Calculations on a dilute As impurity in hexagonal Ti2SiN (P6_3/mmc) with PBEsol yield a heat of solution of As on N's site of 2.86 eV, a heat of solution of As on N's site at saturation of 3.57 eV and a change of volume by one atom of As on N's site of 15.7 Å³. Calculations on a dilute As impurity in orthorhombic HfTaN2 (Pbcm) with PBEsol yield a heat of solution of As on N's site of 3.57 eV, a heat of solution of As on N's site at saturation of 4.32 eV and a change of volume by one atom of As on N's site of 14.7 Å³.